Calculated properties

Q: What does PBEsol ΔSCF on r2SCAN+rVV10 geometries give for a Cl atom (in Cl3HOTa; bonded to Ta; Cl-Ta 2.38 Å; one of 2 alike) of the adsorbed product of the step O-TaCl4* + H2O → O-TaCl3(OH)* + HCl (earlier: TaCl5 binds at O-H and loses Cl as HCl) on silanol-terminated SiO2 (α-cristobalite, (101) face) with 4.9 single ≡Si–OH sites per nm² (θ = 0.61 nm⁻²) (remark: not checked against measurements; the product may have lower forms)?
A: The core-level Cl 2p3/2 binding-energy shift (relative to Cl bonded to Ta in gaseous TaCl5, the mean over its unlike such atoms) is -1.20 eV.

Task: estimate the r2SCAN ΔSCF on r2SCAN+rVV10 geometries result for a Cl atom (bonded to Al of the surface) of adsorbed atomic Cl on clean Al(111) surface (θ = 0.91 nm⁻²) (remark: not checked against measurements).
Answer: core-level Cl 2p3/2 binding-energy shift (relative to Cl bonded to H in gaseous HCl, after adding the adsorbate-free surface's work function) -5.20 eV, initial-state part of the Cl 2p3/2 shift (relative to Cl bonded to H in gaseous HCl, after adding the adsorbate-free surface's work function) -1.53 eV and final-state (screening) part of the Cl 2p3/2 shift (relative to Cl bonded to H in gaseous HCl, after adding the adsorbate-free surface's work function) -3.67 eV

Task: estimate the HSE06 ΔSCF on r2SCAN+rVV10 geometries result for a Cl atom (in AlCl; bonded to Al) of the adsorbed product of the step O-H* + O-AlCl2* → (O)2AlCl* + HCl (earlier: AlCl3 monomer binds at O-H and loses Cl as HCl) on Si(100)-(2×1), with one OH and one H on each dimer, and every OH on the same side of the row (coverage 0.85 per nm²) (remark: not checked against measurements; the product may have lower forms).
Answer: core-level Cl 2p3/2 binding-energy shift (relative to Cl bonded to Al in gaseous AlCl3) -1.64 eV

Q: What does RPBE ΔSCF on r2SCAN+rVV10 geometries give for a Cl atom (bonded to 3 Ru of the surface; one of 2 alike) of the adsorbed product of the step WCl4* → WCl3* + Cl* (earlier: WCl5 dissociates at its bond to Cl) on bare Ru(0001) (coverage 0.99 per nm²) (remark: not checked against measurements; the product may have lower forms)?
A: The core-level Cl 2p3/2 binding-energy shift (relative to Cl bonded to H in gaseous HCl, after adding the adsorbate-free surface's work function) is -3.61 eV.

Q: What does r2SCAN ΔSCF on r2SCAN+rVV10 geometries give for a Cl atom (bonded to 3 Ir of the surface) of reacted WOCl4 (split into Cl3OW (on Ir) and Cl (on Ir)) on clean Ir(111) surface (θ = 0.98 nm⁻²) (remark: not checked against measurements; other products may be lower)?
A: The core-level Cl 2p3/2 binding-energy shift (relative to Cl bonded to W in gaseous WOCl4, after adding the adsorbate-free surface's work function) is -1.74 eV, the initial-state part of the Cl 2p3/2 shift (relative to Cl bonded to W in gaseous WOCl4, after adding the adsorbate-free surface's work function) is 1.30 eV and the final-state (screening) part of the Cl 2p3/2 shift (relative to Cl bonded to W in gaseous WOCl4, after adding the adsorbate-free surface's work function) is -3.04 eV.

Task: estimate the HSE06 ΔSCF on r2SCAN+rVV10 geometries result for a Cl atom (bonded to Zr of the surface; accepting 2 H bonds from O) of reacted HCl (split into Cl (on Zr) and H (on O)) on hydroxylated (-111) surface of monoclinic ZrO2 with 4.5 bridging OH groups per nm² (θ = 0.75 nm⁻²) (remark: not checked against measurements; other products may be lower).
Answer: core-level Cl 2p3/2 binding-energy shift (relative to Cl bonded to H in gaseous HCl) -4.51 eV

Task: estimate the r2SCAN ΔSCF on r2SCAN+rVV10 geometries result for a Cl atom (bonded to Sn, and to Si of the surface; one of 2 alike) of intact adsorbed SnCl4 on clean (010) face of orthorhombic NiSi (Pnma, shortest axis b) (θ = 0.89 nm⁻²) (remark: not checked against measurements; the thin slab distorts; the surface is metastable, as it has a lower form; partly dissociated, with a bond stretched by over 18%; at best metastable, as a reacted form is lower).
Answer: core-level Cl 2p3/2 binding-energy shift (relative to Cl bonded to Sn in gaseous SnCl4, after adding the adsorbate-free surface's work function) -2.51 eV, initial-state part of the Cl 2p3/2 shift (relative to Cl bonded to Sn in gaseous SnCl4, after adding the adsorbate-free surface's work function) 0.01 eV and final-state (screening) part of the Cl 2p3/2 shift (relative to Cl bonded to Sn in gaseous SnCl4, after adding the adsorbate-free surface's work function) -2.52 eV

Q: What does RPBE ΔSCF on r2SCAN+rVV10 geometries give for a Cl atom (bonded to Mo) of intact adsorbed MoO2Cl2 on bare Co(0001) (coverage 1.19 per nm²) (remark: not checked against measurements; partly dissociated, with a bond stretched by over 18%; at best metastable, as a reacted form is lower)?
A: The core-level Cl 2p3/2 binding-energy shift (relative to Cl bonded to Mo in gaseous MoO2Cl2, after adding the adsorbate-free surface's work function) is -3.54 eV.

Q: What does HSE06 ΔSCF on r2SCAN+rVV10 geometries give for a Cl atom (bonded to Ga of the surface) of reacted SiCl4 (split into Cl3Si (on O and Zn) and Cl (on Ga)) on bare amorphous InGaZnO4 (coverage 0.86 per nm²) (remark: not checked against measurements; one small patch, and a learned potential made the glass; other products may be lower)?
A: The core-level Cl 2p3/2 binding-energy shift (relative to Cl bonded to Si in gaseous SiCl4) is -2.03 eV.

Task: estimate the r2SCAN ΔSCF on r2SCAN+rVV10 geometries result for a Cl atom (bonded to 2 Zn of the surface) of reacted HfCl4 (split into Cl3Hf (on F, O and Zn) and Cl (on Zn)) on fluorinated wurtzite ZnO(10-10), with 11.9 F per nm² (θ = 0.75 nm⁻²) (remark: not checked against measurements; the surface is metastable, as it has a lower form; other products may be lower).
Answer: core-level Cl 2p3/2 binding-energy shift (relative to Cl bonded to Hf in gaseous HfCl4) -0.61 eV, initial-state part of the Cl 2p3/2 shift (relative to Cl bonded to Hf in gaseous HfCl4) 0.58 eV and final-state (screening) part of the Cl 2p3/2 shift (relative to Cl bonded to Hf in gaseous HfCl4) -1.19 eV

Task: estimate the r2SCAN ΔSCF on r2SCAN+rVV10 geometries result for a Cl atom (bonded to Al, and to Al of the surface; one of 3 alike) of intact adsorbed AlCl3 on clean (0001)-oriented α-Al2O3 surface (θ = 0.73 nm⁻²) (remark: not checked against measurements).
Answer: core-level Cl 2p3/2 binding-energy shift (relative to Cl bonded to Al in gaseous AlCl3) -1.44 eV, initial-state part of the Cl 2p3/2 shift (relative to Cl bonded to Al in gaseous AlCl3) -0.32 eV and final-state (screening) part of the Cl 2p3/2 shift (relative to Cl bonded to Al in gaseous AlCl3) -1.12 eV

Q: What does r2SCAN ΔSCF on r2SCAN+rVV10 geometries give for a Cl atom (bonded to 3 W of the surface) of the adsorbed product of the step SiH2Cl2 → SiH2Cl* + Cl* on clean W(110) surface (θ = 0.88 nm⁻²) (remark: not checked against measurements; the product may have lower forms)?
A: The core-level Cl 2p3/2 binding-energy shift (relative to Cl bonded to Si in gaseous SiH2Cl2, after adding the adsorbate-free surface's work function) is -1.91 eV, the initial-state part of the Cl 2p3/2 shift (relative to Cl bonded to Si in gaseous SiH2Cl2, after adding the adsorbate-free surface's work function) is 1.56 eV and the final-state (screening) part of the Cl 2p3/2 shift (relative to Cl bonded to Si in gaseous SiH2Cl2, after adding the adsorbate-free surface's work function) is -3.47 eV.

Q: What does PBEsol ΔSCF on r2SCAN+rVV10 geometries give for a Cl atom (bonded to W, and to Ru of the surface; one of 4 alike) of intact adsorbed WCl5 on clean (110) surface of RuAl (θ = 1.00 nm⁻²) (remark: not checked against measurements; at best metastable, as a reacted form is lower)?
A: The core-level Cl 2p3/2 binding-energy shift (relative to Cl bonded to H in gaseous HCl, after adding the adsorbate-free surface's work function) is -3.95 eV.

Q: What does PBEsol ΔSCF on r2SCAN+rVV10 geometries give for a Cl atom (bonded to Si and Co of the surface) of reacted TaCl5 (split into Cl3Ta (on Co and Si), Cl (on Si) and Cl (on Co and Si)) on bare CoSi2(111), ending in a Si-Co-Si trilayer (coverage 0.91 per nm²) (remark: not checked against measurements; other products may be lower)?
A: The core-level Cl 2p3/2 binding-energy shift (relative to Cl bonded to Ta in gaseous TaCl5, the mean over its unlike such atoms, after adding the adsorbate-free surface's work function) is -1.96 eV.

Task: estimate the RPBE ΔSCF on r2SCAN+rVV10 geometries result for a Cl atom (bonded to Al) of intact adsorbed AlCl on clean Cu(111) surface (θ = 1.14 nm⁻²) (remark: not checked against measurements).
Answer: core-level Cl 2p3/2 binding-energy shift (relative to Cl bonded to Al in gaseous aluminium monochloride, after adding the adsorbate-free surface's work function) -1.68 eV

Task: estimate the r2SCAN ΔSCF on r2SCAN+rVV10 geometries result for a Cl atom (bonded to Al, and to Rh of the surface; one of 2 alike) of intact adsorbed AlCl3 on clean Rh(111) surface (θ = 1.01 nm⁻²) (remark: not checked against measurements; at best metastable, as a reacted form is lower).
Answer: core-level Cl 2p3/2 binding-energy shift (relative to Cl bonded to Al in gaseous AlCl3, after adding the adsorbate-free surface's work function) -2.77 eV, initial-state part of the Cl 2p3/2 shift (relative to Cl bonded to Al in gaseous AlCl3, after adding the adsorbate-free surface's work function) 0.30 eV and final-state (screening) part of the Cl 2p3/2 shift (relative to Cl bonded to Al in gaseous AlCl3, after adding the adsorbate-free surface's work function) -3.07 eV

Q: What does PBEsol ΔSCF on r2SCAN+rVV10 geometries give for a Cl atom (in Cl3Hf; bonded to Hf; Cl-Hf 2.35 Å; one of 2 alike) of the adsorbed product of the step O-H* + HfCl4 → O-HfCl3* + HCl on hydroxylated (001) surface of anatase TiO2 with 4.7 terminal OH groups per nm² (θ = 0.78 nm⁻²) (remark: not checked against measurements; the real surface's full reconstruction is left out; the product may have lower forms)?
A: The core-level Cl 2p3/2 binding-energy shift (relative to Cl bonded to Hf in gaseous HfCl4) is -2.33 eV.

Q: What does HSE06 ΔSCF on r2SCAN+rVV10 geometries give for a Cl atom (in Cl3Hf; bonded to Hf) of the adsorbed product of the step HfCl4 → HfCl3* + Cl* on clean (111) surface of Cu2O (θ = 0.81 nm⁻²) (remark: not checked against measurements; another termination may be more stable; the surface is metastable, as it has a lower form; the product may have lower forms; less sure, as electrons probably drifted into a level that the hole pulls down)?
A: The core-level Cl 2p3/2 binding-energy shift (relative to Cl bonded to Hf in gaseous HfCl4) is -2.61 eV.

Q: What does PBEsol ΔSCF on r2SCAN+rVV10 geometries give for a Cl atom (bonded to Mo) of intact adsorbed MoO2Cl2 on bare Ge(100) slab with p(2×2) dimer buckling (θ = 0.78 nm⁻²) (remark: not checked against measurements; less sure, as electrons probably drifted into a level that the hole pulls down)?
A: The core-level Cl 2p3/2 binding-energy shift (relative to Cl bonded to Mo in gaseous MoO2Cl2) is -3.26 eV.

Task: estimate the PBEsol ΔSCF on r2SCAN+rVV10 geometries result for a Cl atom (in BCl2; bonded to B, and to Al of the surface) of reacted BCl3 (split into BCl2 (on Al and N) and Cl (on Al)) on clean (10-10) surface of AlN (θ = 1.08 nm⁻²) (remark: not checked against measurements; other products may be lower).
Answer: core-level Cl 2p3/2 binding-energy shift (relative to Cl bonded to B in gaseous BCl3) -0.69 eV

Q: What does r2SCAN ΔSCF on r2SCAN+rVV10 geometries give for a Cl atom (bonded to Mo; accepting an H bond from O; one of 3 alike) of intact adsorbed MoCl5 on (111) surface of TiN with a full oxygen overlayer where the next nitrogen layer would lie and hydrogen on every third oxygen atom (θ = 1.08 nm⁻²) (remark: not checked against measurements; an idealized termination; may be in another magnetic state; a bond of the surface opens)?
A: The core-level Cl 2p3/2 binding-energy shift (relative to Cl bonded to H in gaseous HCl, after adding the adsorbate-free surface's work function) is -6.32 eV, the initial-state part of the Cl 2p3/2 shift (relative to Cl bonded to H in gaseous HCl, after adding the adsorbate-free surface's work function) is -2.06 eV and the final-state (screening) part of the Cl 2p3/2 shift (relative to Cl bonded to H in gaseous HCl, after adding the adsorbate-free surface's work function) is -4.26 eV.

Task: estimate the r2SCAN ΔSCF on r2SCAN+rVV10 geometries result for a Cl atom (in Cl2H3HfN2; bonded to Hf; accepting an H bond from N; one of 2 alike) of the adsorbed product of the step N-HfCl3* + N2H4 → N-HfCl2(NHNH2)* + HCl (earlier: HfCl4 binds at N-H and loses Cl as HCl) on β-Si3N4(0001) surface with 6.0 NH2 and 6.0 NH groups per nm² (θ = 0.67 nm⁻²) (remark: not checked against measurements; the product may have lower forms).
Answer: core-level Cl 2p3/2 binding-energy shift (relative to Cl bonded to Hf in gaseous HfCl4) -4.09 eV, initial-state part of the Cl 2p3/2 shift (relative to Cl bonded to Hf in gaseous HfCl4) -3.10 eV and final-state (screening) part of the Cl 2p3/2 shift (relative to Cl bonded to Hf in gaseous HfCl4) -0.99 eV

Task: estimate the HSE06 ΔSCF on r2SCAN+rVV10 geometries result for a Cl atom (bonded to Ta, and to Hf of the surface; Cl-Ta 2.53 Å, Cl-surface Hf 2.89 Å) of intact adsorbed TaCl5 on surface-hydroxylated m-HfO2(-111) (2.3 OH_t and 2.3 OH_br per nm²) (θ = 0.76 nm⁻²) (remark: not checked against measurements; a bond of the surface opens).
Answer: core-level Cl 2p3/2 binding-energy shift (relative to Cl bonded to Ta in gaseous TaCl5, 2.32 Å from its heavy neighbour) -1.76 eV

Task: estimate the PBEsol ΔSCF on r2SCAN+rVV10 geometries result for a Cl atom (bonded to Ti and Si of the surface) of reacted Si2Cl6 (split into Cl2Si2 (on Si and Ti), 3 × Cl (on Ti) and Cl (on Si and Ti)) on clean C54-TiSi2(001) (θ = 0.64 nm⁻²) (remark: not checked against measurements; the thin slab distorts; the surface is metastable, as it has a lower form; other products may be lower).
Answer: core-level Cl 2p3/2 binding-energy shift (relative to Cl bonded to Si in gaseous Si2Cl6, after adding the adsorbate-free surface's work function) -4.17 eV